Computed values

| Crystal | Space group | System | Functional | Remark | ΔEf [eV] |
|---|---|---|---|---|---|
| RuIrNi2Al4 | R-3m | neutral Ir vacancy, 32-atom cell, from the pure elements | HSE06 | doubtful: it includes the strain energy of another functional's geometry | 1.4 |
| MgSO4 | Pmn21 | neutral O vacancy (site 3 of 3), 24-atom cell, from the pure elements | PBEsol+D3(BJ) | doubtful: it includes the strain energy of another functional's geometry | 3.6 |
| Pd12AuIn3 | P4/mmm | neutral V_In center (site 1 of 2), 32-atom cell, from the pure elements | PBEsol | - | 3.6 |
| Ti7CuAl6 | P2/m | neutral V_Al center (site 3 of 3), 28-atom cell, from the pure elements | r²SCAN | - | 2.9 |